Mg8La, (110) film, about 14 Å thick ({100} on the underlying cubic axes), with Cd for the outermost Mg
functional: hybrid DFT (HSE06)
N(E) within ~0.2 eV of E_F: 0.435 states/eV per atom

Mg3IrAu2 in P4/mmm, (101) surface, 15.0 Å film
functional: r²SCAN+SOC
N(E) within ~0.2 eV of E_F: 0.388 states/eV per atom

tetragonal AuAg5 in P4/mmm, tetragonal, (1 1 0) surface, film thickness 8.2 Å
functional: HISS
remark: doubtful
N(E) within ~0.2 eV of E_F: 0.267 states/eV per atom

orthorhombic HfZr2N in Immm, orthorhombic, (0 1 0) surface, film thickness 4.4 Å
functional: hybrid DFT (HSE06)
N(E) within ~0.2 eV of E_F: 0.478 states/eV per atom

tetragonal FePd2Cu in I4/mmm, tetragonal, (1 0 0) surface, film thickness 9.7 Å
functional: DFT (r2SCAN)
N(E) within ~0.2 eV of E_F: 0.589 states/eV per atom
electron spin polarization in an energy window around E_F: -66.69 %
largest local magnetic moment (spin contribution): 3.503 μB

monoclinic HfNb3C2N2 in Cm, monoclinic, (0 1 0) surface, film thickness 4.6 Å
functional: DFT (PBEsol)
N(E) within ~0.2 eV of E_F: 0.709 states/eV per atom

trigonal TiNbNi2Zn2 in P-3m1, trigonal
functional: HSE12
N(E) within ~0.2 eV of E_F: 0.312 states/eV per atom

orthorhombic LaIrAl in Pnma, orthorhombic, (0 1 0) surface, film thickness 8.5 Å
functional: r²SCAN+SOC
N(E) within ~0.2 eV of E_F: 0.557 states/eV per atom